DFT results

## Ni₂AgIn₂, (0001) thin film, thickness ≈ 10 Å, indices referred to the ordered cell, Pd substituted for the outermost In
HSE06 results
computed band gap: 0.0 eV

## Ir₃Pt (No. 166)
HSE06 results
computed band gap: 0.0 eV

## IrRhGe₄(110) surface (No. 141), 4.2 Å thin film
HSE12+SOC results
computed band gap: 0.0 eV

## Sc4ZrRu5 (P4/mmm), (110) surface, 9.0 Å film
HSE06 results
computed band gap: 0.0 eV

## ScHfPd6 (P4/mmm)
vdW-DF2 results
computed band gap: 0.0 eV

## TiAu, (100) film, about 14 Å thick, with Pt for the outermost Au
HSE12s results
computed band gap: 0.0 eV

## ZrS₂ (No. 166), atomically thin sheet, 3 monolayers
MS2 results
computed band gap: 1.4 eV
expt.: bulk ZrS2 (1T, P-3m1): band gap 1.68 eV

## Pd6Au2Ag (C2/m), (001) surface, 7.9 Å film
PBEsol results
computed band gap: 0.0 eV

## CaPdAuAg(100) surface (No. 119), 6.3 Å thin film
r2SCAN results
computed band gap: 0.0 eV

## Sc₃Zn₂In(101) surface (No. 123), 9.5 Å thin film
HSE06 results
computed band gap: 0.0 eV

## Li₈Ba₂Bi₃Sb (No. 6)
HSE06 results
computed band gap: 0.9 eV

## GeSSe (Pmm2), sheet, 2 layers
HSE06+D3 results
computed band gap: 1.1 eV

## RaSrCdSb₂(110) surface (No. 36), 9.4 Å thin film
r2SCAN results
computed band gap: 1.1 eV

## Sr₂Ag₂In, (101) thin film, thickness ≈ 9 Å, indices referred to the ordered cell, Ba substituted for the outermost Sr
rev-vdW-DF2 results
computed band gap: 0.0 eV

## RuOs₃Te₄Se₄ (No. 12)
vdW-DF-cx results
computed band gap: 0.0 eV

## YTaAl (No. 129)
optB86b-vdW results
computed band gap: 0.0 eV

## In₄GaAsSb₄(100) surface (No. 44), 9.0 Å thin film
r2SCAN results
computed band gap: 0.8 eV

## Sr2Pt4Si3 (I-4m2), (100) surface, 6.2 Å film
HSE06 results
computed band gap: 0.0 eV

## In2GaPSb2 (I-4m2), (100) surface, 4.4 Å film
PBEsol results
computed band gap: 0.8 eV

## V₃CrMn(001) surface (No. 63), 6.1 Å thin film
LDA results
computed band gap: 0.0 eV

## HfTaSi(100) surface (No. 129), 9.5 Å thin film
HISS results
computed band gap: 0.0 eV

## Hf2SeTe3 (Pm), sheet, 3 layers
HISS results
remark: doubtful
computed band gap: 0.4 eV

## Pd₃AgTe (No. 11)
HISS results
computed band gap: 0.0 eV

## Hf₂Sn(001) surface (No. 139), 4.8 Å thin film
PBEsol results
computed band gap: 0.0 eV

## Pd₄Ag₃, (101) thin film, t_film ≈ 8 Å, surface ∥ parent {771}_cubic, outermost Ag → Zn
PBEsol results
computed band gap: 0.0 eV

## LaInOSe₂(110) surface (No. 39), 10.6 Å thin film
PBEsol results
computed band gap: 1.4 eV

## Lu₅Ir₂(001) surface (No. 15), 10.4 Å thin film
HISS results
computed band gap: 0.0 eV

## CoCuInBi (Pmc21), (010) surface, 16.4 Å film
LDA results
computed band gap: 0.0 eV

## Y₂HfP₃ (No. 12)
BEEF-vdW results
computed band gap: 0.0 eV

## Ti₅Se₂S₂ (No. 12)
LAK results
computed band gap: 0.0 eV

## Zr₄CoPt(100) surface (No. 97), 9.7 Å thin film
LDA results
computed band gap: 0.0 eV

## RhNi₃Al₄(110) surface (No. 123), 10.2 Å thin film
WC results
computed band gap: 0.0 eV